At the r²SCAN+U level, FeClF<sub>2</sub> (Cc) shows a formation energy of -2.0 eV per atom.